DFT results

We ran Boltzmann transport at a constant relaxation time (r²SCAN's bands fitted to HSE06's, with spin-orbit coupling) on strontium peroxide (No. 15) and found that its conductivity effective mass m*c at 600 K for a hole concentration of 10²¹ cm⁻³ is 4.73 m0, its Seebeck coefficient at 600 K and a hole concentration of 10²¹ cm⁻³ in the constant relaxation time approximation is 256 uV/K, its ratio of the maximum n-type power factor along the best axis to the worst-axis power factor at the same carrier concentration and 600 K is 30.6, its best-to-worst-axis S²σ ratio at 600 K, at the hole concentration that maximizes the best-axis S²σ is 4.4, its electron complexity factor at 600 K and n = 10²¹ cm⁻³ is 7.8 and its Fermi surface complexity factor at a hole concentration of 10²¹ cm⁻³ and 600 K is 2.1.